DFT results

formula & symmetry & system & method & hole mass (harmonic mean over directions) [m_e] \\
\hline
Si4AsN3O2 & Cc, #9 & ordered, space group P1, 31% unlike pairs & SCAN & 1.968 \\